[PBEsol] Fe₂As₂TeSe in P1̄: energy of mixing from FeAsTe and FeAsSe in the P21/c structure = 18.46 meV/atom
[HSE06] Fe₄As₄Te₃Se in P1: energy of mixing from FeAsTe and FeAsSe in the P21/c structure = 15.82 meV/atom